Crystal, Case, Theory, Remark, Result
"silicon dangling bond back-bonded to three N atoms with an O atom added, near the interface of Si3N4 on the polar faces of GaN", "GaN(000-1)/a-Si3N4, N face, interface 2, distance 1.0 Å into a-Si3N4", TASK, one site in one model; a lower structure may be missing; the passivant also bonds to other atoms; its rebonding leaves an atom further out short of a bond; the same calculation in HSE06 missed its lab check, transition level above valence band of GaN (+1/-1) 1.13 eV
O vacancy with 2 N in place of 2 O beside it near the interface of SiO2 on the polar faces of GaN, "GaN(0001)/a-SiO2, Ga face, interface 1, distance 0.7 Å into a-SiO2", HSE06, one site in one model; a metastable level; involves a charge at which two N have bonded as N2 or its anion; the defect moves or rebonds away from this site; includes a wider rearrangement of the stack; this method missed its lab check, transition level above valence band of GaN (+2/+1) 0.52 eV
O vacancy close to the GaN(0001)/HfO2 interface, "3.3 Å inside the a-HfO2 layer, measured from interface 1 with the Ga-face (0001) of GaN, site bonded to 4 Hf atoms", HSE06, one site in one model; one charge is only metastable; the glass itself may hold the carrier; not converged with the cell's size; this method missed its lab check, transition level above valence band of GaN (0/-1) 3.94 eV; transition level below conduction band of GaN (0/-1) -0.73 eV; transition level above valence band of amorphous HfO2 (0/-1) 4.83 eV; transition level below conduction band of amorphous HfO2 (0/-1) 0.73 eV; transition level above valence band of GaN (-1/-2) 3.58 eV; transition level below conduction band of GaN (-1/-2) -0.37 eV
V_Ga near the interface of pseudomorphic Al0.25Ga0.75N on GaN(0001), "4.2-Å depth in GaN relative to interface 2, (000-1) (N-polar) GaN face adjoining Al0.25Ga0.75N, bonded to 4 N atoms", HISS, one site in one model; a metastable level in HSE06; the defect moves or rebonds away from this site; a broken-symmetry spin state; the same calculation in HSE06 missed its lab check, transition level above valence band of GaN (+2/+1) 0.30 eV
Ga dangling bond (backed by three N) with added SH near the interface of Al2SiO5 on GaN(0001), "Al2SiO5/GaN interface 1, gallium-polar (0001) orientation of the GaN, 0.8 Å into the GaN", r2SCAN, one site in one model; a metastable level in HSE06; a lower structure may be missing; the passivant also bonds to other atoms; a nearby site is lower; a lower state of another sort isn't counted; includes a wider rearrangement of the stack; its depth differs with its charge; the same calculation in HSE06 missed its lab check, transition level above valence band of GaN (+2/+1) 2.13 eV
V_Ga near the interface of pseudomorphic Al0.5Ga0.5N on GaN(0001), "4.1 Å deep on the Al0.5Ga0.5N side of interface 1 with Ga-polar (0001) GaN, 4 N neighbours", r2SCAN, one site in one model; one charge is only metastable; the defect moves or rebonds away from this site; the same calculation in HSE06 missed its lab check, transition level above valence band of GaN (+3/0) -0.08 eV
near-interface V_O–F defect in the Al2O3/GaN(0001) stack, "GaN(0001)/a-Al2O3, Ga face, interface 1, distance 1.1 Å into a-Al2O3", TASK, one site in one model; includes a wider rearrangement of the stack; its depth differs with its charge; the same calculation in HSE06 missed its lab check, transition level above valence band of GaN (+1/-1) 2.80 eV